DFT results

compound & symmetry & system & functional & remark & result \\
\hline
4H diamond (carbon) & - & (0001)-oriented surface, 16.5 Å film, hydrogen-capped & PW91 & - & surface energy referenced to the bulk and molecular H$_{2}$ -1.058 J/m^2 \\
RuPdGe$_{2}$(010) surface & Pmn2$_{1}$ & 17.4 Å film & PBE & - & surface energy γ 1.87 J/m^2 \\
ScInN$_{2}$ & - & (110) thin film, about 9 Å thick ({100} on the underlying cubic axes), with Y for the outermost Sc & HSEsol & - & computed energy band gap 0.65 eV \\
orthorhombic platinum silicide & - & - & optB88-vdW & - & electronic density of states near the Fermi level (within about 0.4 eV) 0.233 states/eV per atom \\
MgZnAsCl & P3m1 & ultrathin sheet, 3 layers & PBE+D3(BJ) & - & mean nearest-neighbour distance 2.464 Å; height difference Δz between the highest and lowest atoms 16.90 Å; average spacing between neighboring layers 6.638 Å \\
CaAl$_{2}$PbSi & P3m1 & - & revPBE & - & electronic density of states near the Fermi level (within about 0.2 eV) 0.251 states/eV per atom \\
HfSnS$_{4}$ & C2/m & ultrathin sheet, 1 layer & PW91 & - & electron affinity (EA) 6.29 eV \\
boron phosphide (BP) & - & neutral missing phosphorus atom (v$_\text{P}$) in a sheet, 32-atom cell, P-rich & PBE & - & formation enthalpy 6.59 eV \\
TiSiC2 & P3m1 & (11-20) surface, 6.4 Å film & WC & - & ionization potential 4.35 eV \\
Ga3Al3As5Sb & P3m1 & Si substituting for As (site 3 of 5), 1 in 15 & PBEsol & doubtful: it includes the strain energy of another functional's geometry & energy of substitution 1.19 eV \\
In$_{2}$Al$_{2}$P$_{3}$As & Amm2 & - & PET-OMAD-S (machine-learned potential) & - & volume per atom 23.4 Å3/atom \\
CdZn$_{3}$O$_{4}$(11$\bar{2}$0) surface & P3m1 & 6.6 Å film & PBEsol & - & ionization potential 6.00 eV \\
nickel germanide (NiGe) & - & (001) thin film, about 9 Å thick, with Al for the outermost Ge & r2SCAN & doubtful & electronic density of states near the Fermi level (within about 0.2 eV) 0.384 states/eV per atom \\
strontium nickel molybdate (Sr$_{2}$NiMoO$_{6}$) & I4/m & (100)-oriented surface, 5.6 Å film & PBE & not the ground state & mean nearest-neighbour distance 1.956 Å; film thickness measured between the outermost atomic centers 5.200 Å; min. internuclear distance 1.778 Å \\
Al$_{2}$Cu & C2/m & neutral carbon interstitial (C$_\text{i}$), 36-atom cell, Al-rich & MACE-MPA-0 (machine-learned potential) & - & formation enthalpy 1.02 eV \\
GeSi$_{5}$ & Cmc2$_{1}$ & neutral silicon antisite on the germanium site (Si$_\text{Ge}$), 36-atom cell, Ge-rich & LDA & doubtful: it includes the strain energy of another functional's geometry & formation enthalpy -0.17 eV \\
SnSiGe$_{2}$(11$\bar{2}$0) surface & P3m1 & 4.1 Å film, hydrogen-capped & WC & - & computed smallest direct gap 2.887 eV \\
WTi$_{3}$Si$_{3}$Ge & Pm & aluminum replacing silicon (Al$_\text{Si}$) (next to 4 Ge, 2 Si, 4 Ti and 2 W), 16.7% Al & r2SCAN & - & electronic density of states near the Fermi level (within about 0.4 eV) 0.508 states/eV per atom \\
zinc-blende SiGe & F-43m & (110) surface, 7.8 Å film, hydrogen-capped & PBEsol & - & electron affinity (EA) 3.40 eV \\
Sb$_{3}$N$_{5}$(001) surface & Cmcm & 10.4 Å film & PBE & - & computed smallest direct gap 0.318 eV \\
TiGeSi & Fdd2 & (010) surface, 6.5 Å film & vdW-DF-cx & - & computed energy band gap 0.00 eV \\
NbS2 & P63/mmc & - & LDA & - & electronic density of states near the Fermi level (within about 0.2 eV) 0.840 states/eV per atom \\
Sn$_{2}$GeC$_{2}$Si$_{7}$ & Cm & - & LDA & doubtful: it includes the strain energy of another functional's geometry & formation energy referenced to the Cm phases of Sn$_{2}$Ge$_{3}$Si$_{7}$ and Sn$_{2}$C$_{3}$Si$_{7}$ 136.1 meV per atom \\
CsMn$_{2}$P$_{2}$(101) surface & I4/mmm & 3.6 Å film & LDA & - & work function 4.00 eV \\